DFT-r2SCAN gives AgCuCa in #187 an interband ε2 (3 eV) of 6.3 and an interband ε2 (5 eV) of 2.2.